SiOCH, modeled as methylated amorphous SiO₂ with 2.8 Si-CH₃ and 1.4 OH per nm², reaction O-H* + WCl5 → O-WCl4* + HCl, 1.45 nm² periodic slab, gas held at 10 Pa by transition-state theory on r2SCAN+rVV10 (remark: this method missed its lab check on sticking probabilities; one patch of a glass that a learned potential made; the slab may have a lower form) => Arrhenius activation energy of the reaction from the adsorbed state at 250 °C 0.51 eV, log10(A / s⁻¹) for the reaction from the adsorbed state at 250 °C 12.4, common logarithm of the forward reaction rate coefficient (per second, from the adsorbed state) at 250 °C 7.6, log10 kr (reverse reaction, kr in s⁻¹) at 250 °C 8.8, log10 of the reaction probability per impingement at T = 250 °C -2.3